Computed values

At the rev-vdW-DF2 level, the reaction Ru(chd)(CO)3* → Ru(cyclo[CH2CHCHCHCHCH])(CO)3* + H* on Ru(10-15) precovered with 11.8 H per nm² (1.69 nm² cell, chd: 1,3-cyclohexadiene) (remark: this method missed its lab check on clean surfaces' barriers) shows an ETS − E(gas-phase reactant) of -1.74 eV. At the rev-vdW-DF2 level, cleavage of SiH3CH3* into SiH2CH3* + H* on a CoSi2(111) slab terminated by Si and pre-covered by 1.8 PF3 per nm² (in-plane cell area 1.12 nm²) (remark: this method missed its lab check on clean surfaces' barriers; any barrier to entering the layer is left out) shows an ETS − E(gas-phase reactant) of 0.14 eV. According to optB88-vdW//rev-vdW-DF2, the elementary step HCHO* → HCO* + H* on CO-covered Ir(111) with 7.8 preadsorbed CO per nm² (in-plane cell area 1.03 nm²) (remark: the same calculation in rev-vdW-DF2 missed its lab check on clean surfaces' barriers; the layer rearranges into a higher form than its reference, and a lower one may exist; any barrier to entering the layer is left out; the saddle is mainly another motion than the bond's breaking) has an ETS − E(gas-phase reactant) of -0.45 eV. At the rev-vdW-DF2 level, the reaction Mo(PhEt)2* → Mo(PhEt)* + PhEt* on Mo(321) precovered with 5.4 CO per nm² (1.67 nm² cell, PhEt: ethylbenzene) (remark: this method missed its lab check on clean surfaces' barriers) shows an ETS − E(gas-phase reactant) of -3.79 eV and a coverage-induced shift of the transition-state energy from its clean-surface value, both relative to the gas phase of 1.64 eV.